First-principles data

alumina (No. 160), uniaxial strain ∥ [0001]: -2.4%
functional: rigid-ion Morse (force field)
lowest Γ-point phonon frequency excluding acoustic modes (imaginary reported as negative): 221.5 1/cm

scandium aluminate (No. 161)
functional: SevenNet-l3i5 (machine-learned potential)
lowest Γ-point phonon frequency excluding acoustic modes (imaginary reported as negative): 228.4 1/cm

GaAl<sub>4</sub>P<sub>5</sub> (No. 160)
functional: PET-OMat-S+D3(BJ) (machine-learned potential)
lowest Γ-point phonon frequency excluding acoustic modes (imaginary reported as negative): 63.80 1/cm

MgAl2HfO6 (P-3m1)
functional: MACE-MPA-0 (machine-learned potential)
lowest Γ-point phonon frequency excluding acoustic modes (imaginary reported as negative): 109.0 1/cm